First-principles data

| Crystal | Case | Functional | Remark | Result |
|---|---|---|---|---|
| InP covered by a-Dy$_{0.8}$Zn$_{0.2}$O$_{1.4}$ | - | r²SCAN with hybrid band edges | a learned potential made the glass; this method failed its lab check; 4f levels left out | CBO (Dy$_{0.8}$Zn$_{0.2}$O$_{1.4}$ relative to InP) 1.962 eV; VBO (InP relative to Dy$_{0.8}$Zn$_{0.2}$O$_{1.4}$) 1.799 eV |
| Nb(110)/MgO(110) | - | r²SCAN+rVV10 with HSE06 band edges | - | Schottky barrier Φ$_n$ 2.46 eV |
| Au(111) on Hf-ended SrHfO3(010) (orthorhombic perovskite structure) | - | r²SCAN+rVV10 with HSE06 band edges | - | Schottky barrier Φ$_n$ 3.33 eV |
| Pm-3m LuMg(110)/P-3m1 BaMg$_2$Sb$_2$(0001) interface | - | r²SCAN+rVV10 with HSE06 band edges | this method failed a lab check: a barrier's change between two metals on one substrate | Schottky barrier Φ$_n$ 0.14 eV; Schottky barrier Φ$_p$ 1.02 eV |
| Al substituting for Si at the TiSi(111)/Si(001) interface | 1.12×10¹⁴ per cm² | r2SCAN | an idealized interface; this method failed its lab check | n-type Schottky barrier height 0.41 eV; φ$_B$,p 0.37 eV |
| P6/mmm YSi$_2$(10-10)/C2/m Gd$_3$BiO$_3$(100) interface | - | r²SCAN+rVV10 with HSE06 band edges | this method failed a lab check: a barrier's change between two metals on one substrate; 4f levels left out | Schottky barrier Φ$_n$ 0.88 eV; Schottky barrier Φ$_p$ -0.26 eV |
| NbGa$_3$ contact on AlN(0001) | - | r²SCAN with HSE06 band edges | this method failed its lab check | Schottky barrier Φ$_n$ 2.48 eV; Schottky barrier Φ$_p$ 3.12 eV |
| MgAu contact on AlN(0001) | - | r²SCAN with HSE06 band edges | this method failed its lab check | Schottky barrier Φ$_n$ 2.39 eV; Schottky barrier Φ$_p$ 3.22 eV |